Crystal, Symmetry, System, Functional, Remark, Result
KLiS, P4/nmm, -, DFT (LDA), -, theoretical minimum direct energy gap 2.879 eV
Pt6SnPb5, R32, -, DFT (r2SCAN), -, heat of formation -0.36 eV atom⁻¹
Pd2CuIn, P4/mmm, -, DFT (LDA), -, electronic density of states near the Fermi level (within about 0.2 eV) 0.217 states/eV per atom; mean magnitude of the group velocity on the Fermi surface 6.666 10⁵ m/s
K2Li4BiSb, Pmm2, "uniaxial strain ∥ [001]: -2.25%, transverse dimensions constant", DFT-PBEsol, -, frequency of the lowest Γ-point optical mode (negative values denote imaginary frequencies) 63.91 cm-1
W2IrCu, Cmmm, -, DFT-PBEsol, -, heat of formation 0.06 eV atom⁻¹
ScCuCo2C, P4/mmm, -, rev-vdW-DF2, -, electronic density of states near the Fermi level (within about 0.4 eV) 0.768 states/eV per atom
HfAuZn2, F-43m, -, vdW-DF3-opt2, -, frequency of the lowest Γ-point optical mode (negative values denote imaginary frequencies) 115.7 cm-1
Na2Fe2OTe2, I4/mmm, -, CHGNet 0.3.0 (machine-learned potential), -, isotropic shear modulus μ (Hill approximation) 12.29 GPa; Young's modulus (Voigt–Reuss–Hill average) 33.61 GPa; elastic modulus C11 85.82 GPa; elastic modulus C12 62.62 GPa; elastic modulus C13 24.81 GPa; elastic modulus C33 39.18 GPa
Ti3MoCuNi, I4/mmm, "biaxial ε∥ = +1%, (110) plane", DFT (r2SCAN), -, strain perpendicular to the (110) plane -1.176 %
HfZrCoNi, Amm2, -, DFT-PBEsol, without LO-TO splitting, highest optical phonon frequency at Γ 224 cm-1
In5GaP4Sb2, C222, -, SG4, without LO-TO splitting, highest optical phonon frequency at Γ 323 cm-1
AlSH, P-6m2, -, DFT (r2SCAN), -, heat of formation -0.18 eV atom⁻¹